First-principles data

crystal, space group, case, method, remark, result, measured
Cd4MgS2Se3, Cm, "zinc dopant on a cadmium site (site 2 of 4), sublattice concentration 1/12", optB88-vdW, doubtful: it includes the strain energy of another functional's geometry, energy of substitution -0.15 eV, -
La2NiTiO6, P21/c, "(010) surface, 5.5 Å film", HSE06, -, maximum local spin moment 1.697 μ_B, -
Pt2Sc3, P-3m1, -, SCAN+rVV10, -, density of states N(E) averaged over approximately EF ± 0.2 eV 0.498 states/eV per atom, -
Ag5AuTi4, Amm2, -, PBEsol, -, density of states N(E) averaged over approximately EF ± 0.4 eV 0.981 states/eV per atom; spin polarization near the Fermi level 7.19 %; maximum local spin moment 0.468 μ_B, -
Cu4Pd7Ti, P-3m1, -, PBEsol, -, volume 13.6 A^3/atom, -
Nb4AgSnC2, P-6m2, "(11-20) surface, 4.8 Å film", PET-MAD-S 1.6 (machine-learned potential), -, surface formation energy 2.17 J m-2, -
Ba2GeBi5, I4mm, "neutral Bi vacancy (5-fold site), 32-atom cell, from the pure elements", GAM, doubtful: it includes the strain energy of another functional's geometry, E_f 0.88 eV, -
AmCl3, P63/m, -, HSE06+SOC, -, maximum local spin moment 5.301 μ_B; max. abs. orbital moment on a single atom 2.511 μ_B, -
Fe2Ir5Ni2, C2/m, "(001)-oriented surface, 11.1 Å slab", PET-OMat-S (machine-learned potential), not the ground state, surface formation energy 2.51 J m-2, -
Bi2O9Si3, P63/m, "manganese dopant on a silicon site, sublattice concentration 1/6", r2SCAN+rVV10, -, total spin moment per cell 3 μ_B; maximum local spin moment 2.230 μ_B, -
AsBa2OPZn2, Cm, "copper dopant on a zinc site (site 2 of 2), sublattice concentration 1/8", HSE06, -, calculated largest spacing between adjacent energy levels near the Fermi level 1.254 eV; calculated occupied-unoccupied gap 0.000 eV, -
AuPd, C2/m, "neutral palladium monovacancy, simulation box of 36 atoms", r2SCAN, -, density of states N(E) averaged over approximately EF ± 0.4 eV 0.829 states/eV per atom, -
AlFe4Hf, F-43m, "tungsten dopant on a hafnium site, sublattice concentration 1/4", PBEsol, -, energy of substitution 1.39 eV, -
scandium tribromide, R-3, -, HSE12, -, calculated electronic band gap 4.63 eV, "optical gap 3.5 eV (p to d band edge, approximate, optical absorption)"
cubic CdO2, Pa-3, -, PBEsol, -, crystallographic density Dx 6.390 g/cm3; ⟨dNN⟩ 1.761 Å; cell parameter a 5.315 Å; average bond length from Cd to its 6 closest atoms 2.309 Å, a = 5.313 Å (cubic)
gadolinium fluorosulfide, P4/nmm, "neutral interstitial lithium atom, 24-site supercell, all Δμ = 0 relative to the elemental phases", r2SCAN, -, E_f 0.85 eV, -
KAg3Te2, C2/m, "(110) surface, 8.6 Å film", PBEsol+D3, -, electron affinity 2.98 eV, -
TiMn2Al, Fm-3m, -, optB88-vdW, doubtful, density of states N(E) averaged over approximately EF ± 0.4 eV 0.781 states/eV per atom; spin polarization near the Fermi level -73.55 %; maximum local spin moment 1.802 μ_B, -
B4UW, Cmmm, "strontium dopant on a uranium site, sublattice concentration 1/4", LDA, -, density of states N(E) averaged over approximately EF ± 0.4 eV 0.746 states/eV per atom; spin polarization near the Fermi level 13.44 %; maximum local spin moment 0.461 μ_B, -
C4Si2TaZr, P1, -, r2SCAN, -, crystallographic density Dx 6.339 g/cm3; ⟨dNN⟩ 1.947 Å; cell parameter a 5.959 Å; cell length b 5.972 Å; cell length c 6.589 Å; average bond length from Ta to its 5 closest atoms 2.189 Å, -
In3La3RhSn2, P-62m, "(10-10)-oriented surface, 6.6 Å slab", r2SCAN, -, surface formation energy 0.82 J m-2, -
TaNbW4Mo2, P-4m2, "neutral W vacancy (site 1 of 3), 32-atom cell", r2SCAN, -, density of states N(E) averaged over approximately EF ± 0.4 eV 0.586 states/eV per atom, -
Cd2P2Ra, I4/mmm, "(100)-oriented surface, 8.5 Å slab", HSE06, -, electron affinity 3.32 eV, -
BiF6Rh, R-3, "platinum dopant on a rhodium site, sublattice concentration 1/4", HSE06, -, calculated largest spacing between adjacent energy levels near the Fermi level 2.085 eV; calculated occupied-unoccupied gap 2.085 eV; total spin moment per cell 1 μ_B; maximum local spin moment 0.631 μ_B, -